| formula | space group | case | functional | remark | result |
|---|---|---|---|---|---|
| TaMoS2Se2 | P-6m2 | As substituting for Se, 1 in 8 | DFT-r2SCAN | doubtful | density of states within about 0.4 eV of the Fermi energy 0.496 states/eV per atom |
| Ga2Sc2P3N | I4/mmm, tetragonal | - | DFT-PBE | doubtful: the average over energy may be far from the value at the Fermi level itself, and can even change the other way | density of states within about 0.4 eV of the Fermi energy 0.216 states/eV per atom |
| ordered Hf0.5Zr0.5N | P-6m2, hexagonal | with -1.2% equibiaxial strain applied parallel to (0001) | DFT-PBE | - | density of states within about 0.4 eV of the Fermi energy 0.256 states/eV per atom |
| ordered NiGa0.5Al0.5 | P4/mmm, tetragonal | Si-for-Ga substitution, x_Si = 25% | DFT-PBEsol | - | density of states within about 0.4 eV of the Fermi energy 0.410 states/eV per atom |
| cobalt nickel silicide Co2NiSi6 | C2/m, monoclinic | Pt-for-Ni substitution, 1 out of 4 | DFT-PBE | - | density of states within about 0.4 eV of the Fermi energy 0.252 states/eV per atom |
| C54 titanium disilicide | - | - | RPBE | - | density of states within about 0.4 eV of the Fermi energy 0.364 states/eV per atom |
| hafnium niobium nitride HfNbN2 | P3m1, trigonal | neutral missing N atom, 36-site supercell | DFT (LDA) | - | density of states within about 0.4 eV of the Fermi energy 0.375 states/eV per atom |
| ScV2N2Br | P-6m2 | - | DFT (LDA) | - | density of states within about 0.4 eV of the Fermi energy 0.777 states/eV per atom |
| lithium carbide LiC6 | Cmmm, orthorhombic | - | DFT-PBEsol | - | density of states within about 0.4 eV of the Fermi energy 0.159 states/eV per atom |
| intermetallic Zr2VZn3 | R-3m, rhombohedral | - | DFT-PBE | - | density of states within about 0.4 eV of the Fermi energy 0.958 states/eV per atom; DOS spin polarization near EF -8.17 %; largest atomic spin magnetic moment 1.295 μ_B; ΔE_mix vs. Fd-3m ZrV2 and Fd-3m ZrZn2 33.22 meV per atom |
| ordered PtGe0.375Si0.625 | Pm, monoclinic | neutral missing Ge atom (next to 1 Ge, 6 Pt and 1 Si), 32-site supercell | DFT-PBE | - | density of states within about 0.4 eV of the Fermi energy 0.268 states/eV per atom |
| tantalum vanadium nitride TaVN2 | P-6, hexagonal | - | LAK | - | density of states within about 0.4 eV of the Fermi energy 0.188 states/eV per atom |
| NbWS2Se2 | P3m1, trigonal | - | GFN1-xTB (tight binding) | - | density of states within about 0.4 eV of the Fermi energy 0.522 states/eV per atom |
| GeSi3C3Sn | P3m1, trigonal | N-for-C substitution (next to 3 Si and 1 Sn), x_N = 8.33% | DFT-PBEsol | - | density of states within about 0.4 eV of the Fermi energy 0.210 states/eV per atom |
| iridium platinum nickel silicide Ir2PtNiSi4 | Pm, monoclinic | Sb-for-Si substitution (site 2 of 4), 1 out of 16 | DFT-PBE | - | density of states within about 0.4 eV of the Fermi energy 0.265 states/eV per atom |
| TaMoC2 | P-6m2 | neutral H interstitial, 36-atom cell | optB88-vdW | - | density of states within about 0.4 eV of the Fermi energy 0.478 states/eV per atom |
| Nb2CN | R-3m, rhombohedral | Ti-for-Nb substitution, x_Ti = 25% | DFT-r2SCAN | - | density of states within about 0.4 eV of the Fermi energy 0.332 states/eV per atom |
| intermetallic Pd2Cu3 | P4/mmm, tetragonal | - | DFT (LDA) | doubtful | density of states within about 0.4 eV of the Fermi energy 0.460 states/eV per atom |
| InGaAsSb | P3m1, trigonal | Sn-for-Sb substitution, ε_biaxial = +0.5%, strain plane (0001) in the ordered-cell basis, Sn doping level 25% | DFT-PBE | - | density of states within about 0.4 eV of the Fermi energy 0.191 states/eV per atom |
| Mo3CrN4 | P-6m2 | Mn substituting for Mo (site 2 of 2), 1 in 12 | DFT-r2SCAN | - | density of states within about 0.4 eV of the Fermi energy 0.481 states/eV per atom; DOS spin polarization near EF 26.86 %; net μ_spin per cell 5.74 μ_B; largest atomic spin magnetic moment 3.275 μ_B |
| tungsten rhenium sulfide W3ReS8 | Pmm2, orthorhombic | - | GFN1-xTB (tight binding) | doubtful: it relaxed to a cell whose proportions differ from the given one's by over 8% | density of states within about 0.4 eV of the Fermi energy 0.207 states/eV per atom |
| Hf3TiN4 | Pm-3m | Nb substituting for Ti, 1 in 4 | DFT-PBE | doubtful | density of states within about 0.4 eV of the Fermi energy 0.354 states/eV per atom |
| BaSrTiNbO6 | F-43m | - | DFT-PBEsol | - | density of states within about 0.4 eV of the Fermi energy 0.204 states/eV per atom; ΔE_mix vs. I4/m Sr2TiNbO6 and I4/m Ba2TiNbO6 5.994 meV per atom |
| TiSnSe4 | P-3m1 | neutral H interstitial, 24-atom cell | DFT (LDA) | - | density of states within about 0.4 eV of the Fermi energy 0.288 states/eV per atom |
| Ni3Ru5Ge2Si2 | Pm, monoclinic | - | DFT-PBEsol | - | density of states within about 0.4 eV of the Fermi energy 0.792 states/eV per atom; ΔE_mix vs. Pmn21 Ni4GeSi and Pmn21 Ru4GeSi 29.95 meV per atom |
| hafnium niobium selenide HfNbSe4 | - | ultrathin sheet | DFT-PBEsol | - | density of states within about 0.4 eV of the Fermi energy 0.434 states/eV per atom |
| δ-hafnium mononitride | - | neutral C in an interstitial position, 32-site supercell | r²SCAN+SOC | - | density of states within about 0.4 eV of the Fermi energy 0.260 states/eV per atom |
| Ti2TaVGe2Si6 | C2 | - | DFT-PBE | - | density of states within about 0.4 eV of the Fermi energy 0.327 states/eV per atom |
| InGa2AsSb2 | P3m1, trigonal | - | DFT-r2SCAN | - | density of states within about 0.4 eV of the Fermi energy 0.065 states/eV per atom |
| ordered W0.75Mo0.25 | Cmmm, orthorhombic | neutral C in an interstitial position, 36-site supercell | DFT-r2SCAN | - | density of states within about 0.4 eV of the Fermi energy 0.490 states/eV per atom |
| cubic lutetium dihydride | - | neutral missing H atom, 24-site supercell | vdW-DF-C09 | - | density of states within about 0.4 eV of the Fermi energy 0.234 states/eV per atom |
| delta′-dititanium nitride | - | H-for-N substitution, 1 out of 10 | DFT-PBE | - | density of states within about 0.4 eV of the Fermi energy 0.600 states/eV per atom |